Computed values

[r2SCAN meta-GGA] Ba4CuO4 (space group R-3m): magnetic moment = 0.00 μ_B/atom
[r2SCAN meta-GGA] Nb7B2 (space group #26): magnetic moment = 0.00 μ_B/atom
[r2SCAN meta-GGA] In2O (space group #74): magnetic moment = 0.00 μ_B/atom
[r2SCAN meta-GGA] Ca8La4Ni3Ti6N18 (space group I4/mmm) (remark: the magnetic order is undecided): magnetic moment = 0.06 μ_B/atom